YTlSSe (space group P63mc), (11-20) surface, 8.0 Å film / PBEsol / surface energy γ 0.61 J m-2
tetragonal LaZrPd₂ (space group No. 123), (110) slab, 4.7 Å thin film / TM (remark: doubtful: it includes the strain energy of another functional's geometry) / surface energy γ 1.24 J m-2
Cu8Ge (space group I4/mmm), (110) surface, 10.7 Å film / mBEEF (remark: doubtful: it includes the strain energy of another functional's geometry) / surface energy γ 1.47 J m-2
tetragonal CaNi₄Sb₂ (space group No. 136), (100) slab, 3.8 Å thin film / HSE06 (remark: doubtful: it includes the strain energy of another functional's geometry) / surface energy γ 1.22 J m-2
hcp Au, (112̄0) slab, 8.5 Å thin film / HSE03 (remark: doubtful: it includes the strain energy of another functional's geometry) / surface energy γ 0.88 J m-2; vs experiment: Au (Fm-3m): mean surface energy = 1.4 J/m² (solid-vapor)
orthorhombic Mg₂ZnO₃ (space group No. 65), (010) slab, 6.4 Å thin film / rigid-ion Morse (force field) / surface energy γ 1.07 J m-2
rhombohedral Ag₅Al₃ (space group No. 160), (112̄0) slab, 4.4 Å thin film / PBEsol (remark: doubtful: this method may have relaxed the cell to another structure than the given one) / surface energy γ 1.20 J m-2
tetragonal PtPd₄Cu₄ (space group No. 139), (001) slab, 7.4 Å thin film / PBEsol / surface energy γ 1.89 J m-2
hexagonal Zr₂VCo₃ (space group No. 194), (101̄0) slab, 13.0 Å thin film / HSEsol (remark: doubtful: it includes the strain energy of another functional's geometry) / surface energy γ 2.62 J m-2
Pd8Sn (space group I4/mmm), (110) surface, 11.7 Å film / TM (remark: doubtful: it includes the strain energy of another functional's geometry) / surface energy γ 2.04 J m-2
hexagonal TaPd₃ (space group No. 194), (0001) slab, 11.5 Å thin film / HSE06 (remark: doubtful: it includes the strain energy of another functional's geometry) / surface energy γ 1.78 J m-2
monoclinic In₂Al₃As₅ (space group No. 8), (010) slab, 4.1 Å thin film / r2SCAN+rVV10 / surface energy γ 0.69 J m-2
hexagonal Sc₂ZnAl₃ (space group No. 194), (101̄0) slab, 13.8 Å thin film / PBEsol / surface energy γ 1.49 J m-2
tetragonal Ti₂Sn (space group No. 139), (001) slab, 4.5 Å thin film / HSE06 (remark: doubtful: it includes the strain energy of another functional's geometry) / surface energy γ 2.57 J m-2
Nb2W5 (space group R-3m), (10-11) surface, 7.6 Å film / SevenNet-0 (machine-learned potential) / surface energy γ 3.87 J m-2
trigonal CdHgTe₂ (space group No. 156), (112̄0) slab, 9.2 Å thin film / r2SCAN / surface energy γ 0.17 J m-2
tetragonal Mg₄Au₃Ga (space group No. 123), (110) slab, 4.6 Å thin film / r2SCAN+SOC (remark: doubtful: it includes the strain energy of another functional's geometry) / surface energy γ 0.85 J m-2
hexagonal CaHgSn (space group No. 186), (101̄0) slab, 12.5 Å thin film / LDA (remark: doubtful: it includes the strain energy of another functional's geometry) / surface energy γ 1.13 J m-2
hexagonal Ti₂RuAl₃ (space group No. 194), (101̄0) slab, 13.2 Å thin film / r2SCAN / surface energy γ 1.69 J m-2
PbSn5Se6 (space group C2/m), (010) surface, 6.3 Å film / BEEF-vdW (remark: doubtful: it includes the strain energy of another functional's geometry) / surface energy γ 0.51 J m-2
orthorhombic Ru₄Ni (space group No. 71), (001) slab, 19.6 Å thin film / r2SCAN+rVV10 / surface energy γ 3.22 J m-2
rhombohedral AgAlSe₂ (space group No. 166), (112̄0) slab, 3.7 Å thin film / SCAN (remark: doubtful: it includes the strain energy of another functional's geometry) / surface energy γ 0.13 J m-2
tetragonal ZrGa₂Al (space group No. 119), (100) slab, 3.9 Å thin film / HISS (remark: doubtful: it includes the strain energy of another functional's geometry) / surface energy γ 1.74 J m-2
tetragonal MnCu₃Al₄ (space group No. 123), (110) slab, 10.3 Å thin film / HSE06 (remark: doubtful: it includes the strain energy of another functional's geometry) / surface energy γ 0.97 J m-2